DFT results

formula & symmetry & case & method & remark & substitution energy E$_{sub}$ [eV] \\
\hline
double perovskite RuLa$_2$NaO$_6$ & - & point defect $\mathrm{Ca_{Na}}$, substitution level 1/4 & optB88-vdW & not the ground state; doubtful: it includes the strain energy of another functional's geometry & -2.9 \\
SbAs3Te6 & P21/m & Si substituting for Sb, 1 in 4 & r²SCAN+D3(BJ) & doubtful & 0.9 \\
indium gallium antimonide (InGaSb$_2$) & Pmc2$_1$, no. 26 & point defect $\mathrm{Sn_{In}}$, substitution level 1/8 & r²SCAN+SOC & doubtful: it includes the strain energy of another functional's geometry & 0.9 \\
Pb3O4 & P42/mbc & Au substituting for Pb (3-fold site), 1 in 12 & AM05 & doubtful: it includes the strain energy of another functional's geometry & 3.6 \\
titanium carbide (Ti$_8$C$_5$) & R$\bar{3}$m, no. 166 & point defect $\mathrm{Pt_{Ti}}$ (3-fold site), substitution level 1/16 & SOGGA & doubtful: it includes the strain energy of another functional's geometry & 1.1 \\
Cd2Hg2Se3Te & P1 & Bi substituting for Hg (next to 2 Se and 2 Te), 1 in 8 & vdW-DF3-opt2 & doubtful: it includes the strain energy of another functional's geometry & 0.8 \\
In2Al3As2Sb3 & Cm & Si substituting for As (next to 1 Al and 3 In), 1 in 6 & DFT-PBEsol & doubtful & 1.4 \\
manganese palladium arsenide (MnPd$_5$As) & P4/mmm, no. 123 & point defect $\mathrm{Pb_{As}}$, substitution level 1/4 & DFT-r2SCAN & - & 1.6 \\
monoclinic WMgO$_4$ & - & point defect $\mathrm{Sc_{Mg}}$, substitution level 1/4 & r²SCAN+rVV10 & - & -1.0 \\
cadmium mercury sulfide (CdHgS$_2$) & Pmc2$_1$, no. 26 & point defect $\mathrm{Te_{S}}$ (site 2 of 2), substitution level 1/16 & MS-PBEl & doubtful: it includes the strain energy of another functional's geometry & 0.2 \\
Fe2AlGe & Pm-3m & Pb substituting for Ge (site 1 of 2), 1 in 8 & r²SCAN+rVV10 & doubtful: the cells may be in different spin or electronic states, so their differences needn't come from the stated change & 5.1 \\
Al$_5$InN$_4$P$_2$ & Cm, no. 8 & point defect $\mathrm{Fe_{Al}}$ (site 3 of 5), substitution level 1/15 & MACE-MPA-0 (machine-learned potential) & - & 1.9 \\
GaTa$_2$C MAX phase & P6$_3$/mmc, no. 194 & point defect $\mathrm{Li_{Ga}}$, substitution level 1/8 & r²SCAN+rVV10 & - & 1.3 \\
beta-InSe & - & point defect $\mathrm{W_{In}}$, substitution level 1/16 & rev-vdW-DF2 & - & 3.6 \\
A15 AuTa$_3$ & Pm$\bar{3}$n, no. 223 & point defect $\mathrm{Co_{Ta}}$, substitution level 1/24 & DFT-r2SCAN & - & 0.6 \\
Ga-Al-Sn compound Ga$_5$AlSn & P4/mmm, no. 123 & point defect $\mathrm{In_{Sn}}$, substitution level 1/4 & DFT-HSE06 & doubtful: it includes the strain energy of another functional's geometry & -0.1 \\